Crystal, System, Method, Final distance of the struck atom from its site [Å]
IGZO, "recoiling O atom, layered, Ga/Zn-ordered structure, axes b < a < c, bonded to 2 Ga and 2 Zn, 182-atom cell at 0 K, kicked along [0.54 1 0.46], 52° from pointing at a bonded neighbour, on a line that passes 1.1 Å from the In atom 4.6 Å ahead, one trajectory after a recoil of 14.3 eV", r2SCAN molecular dynamics, 4.0